DFT results

a-HfO₂ (6.7 OH/nm²), loss peak (mostly the O-H stretch of hydrogen-bonded OH bonded to two Hf) in the infrared difference spectrum (after less before, reacting groups only, field normal to the surface, 20 cm-1 line width) of the step O-H* + MoO2Cl2 → O-MoO2Cl* + HCl, cell area 1.2 nm²
functional: r2SCAN+rVV10
remark: not checked against measurements; one small patch, and a learned potential made the glass; the product may have lower forms
infrared intensity lost (per cell, as that of one line of the same height): 9.8 km/mol